crystal; space group; case; theory; remark; result
SbOF; Pna21; -; r2SCAN+D3(BJ); -; lowest optical phonon at the zone centre (negative if imaginary) 47.12 cm⁻¹
Ta4Cr3; P6/mmm, hexagonal; +3.6% uniaxial strain along [0001], other dimensions held; HSE06; -; lowest optical phonon at the zone centre (negative if imaginary) 92.50 cm⁻¹
Cu2CdGeS2Se2; Fmm2, orthorhombic; -; PBEsol; -; "lowest optical phonon at the zone centre (negative if imaginary) 49.32 cm⁻¹; mean lattice thermal conductivity at 300 K 4.213 W/(m K); mean lattice thermal conductivity at 300 K with a single isotope of each element 4.253 W/(m K)"
TiSe2; Pnma, orthorhombic; -; r²SCAN; doubtful: it relaxed to a cell whose proportions differ from the given one's by over 8%; lowest optical phonon at the zone centre (negative if imaginary) 23.82 cm⁻¹
LuCoF6; R-3, rhombohedral; -; PET-OMat-S (machine-learned potential); -; lowest optical phonon at the zone centre (negative if imaginary) 64.51 cm⁻¹
BaCuSn3; I4mm, tetragonal; +0.5% biaxial strain in the (100) plane; r²SCAN; -; lowest optical phonon at the zone centre (negative if imaginary) 66.70 cm⁻¹
MgIn2; C2/c; -; PET-MAD-S 1.6 (machine-learned potential); doubtful; lowest optical phonon at the zone centre (negative if imaginary) 19.09 cm⁻¹
SbGa3P2As2; P3m1, trigonal; at 4 GPa; GFN1-xTB (tight binding); -; lowest optical phonon at the zone centre (negative if imaginary) -40.46 cm⁻¹
BN; P-6m2, hexagonal; -; rVV10; -; lowest optical phonon at the zone centre (negative if imaginary) 47.03 cm⁻¹
CaZnP; C2/m; -; r²SCAN; -; lowest optical phonon at the zone centre (negative if imaginary) 121.3 cm⁻¹
PbSnSSe; R-3m, rhombohedral; -2% biaxial strain in the (0001) plane; PBEsol; -; lowest optical phonon at the zone centre (negative if imaginary) 41.40 cm⁻¹
CrSbF6; R-3; -; PBEsol0; -; lowest optical phonon at the zone centre (negative if imaginary) 75.96 cm⁻¹